Calculated properties

## Ti₅Si₃ (#193), B interstitial defect, B₂H₆/H₂ atmosphere at 1 bar per gas, in the absence of compound formation
r²SCAN results
remark: not checked against measurements; beyond the dilute limit, so only a formal value
base-10 logarithm of the solid solubility of boron at 100 °C in atoms per matrix atom: 19.8
base-10 logarithm of the solid solubility of boron at 400 °C in atoms per matrix atom: 12.9
base-10 logarithm of the solid solubility of boron at 800 °C in atoms per matrix atom: 9.8